We ran HISS on a Si dangling bond (backed by two Si and one Ge, a model of the Pb1 centre) with added NH2 near the interface of SiO2 on Si0.75Ge0.25(001) strained to Si (1.0 Å into the Si0.75Ge0.25 from interface 1) (remark: one site in one model; shallow levels aren't counted; a lower structure may be missing; the passivant also bonds to other atoms; its depth differs with its charge) and found that its stable charge state q for EF anywhere in the Si0.75Ge0.25 band gap is 0.00 e.